Computed values

Formula	Symmetry	Case	Method	Result
yttrium cobalt aluminum germanide (Y2CoAl4Ge2)	I4/mmm	(1 0 1) surface, 8.0 Å thick film	N12	N(E) within ~0.2 eV of EF 0.642 states/eV per atom
zirconium tungsten germanide (ZrWGe)	Pnma	-	HSEsol+SOC	N(E) within ~0.4 eV of EF 0.308 states/eV per atom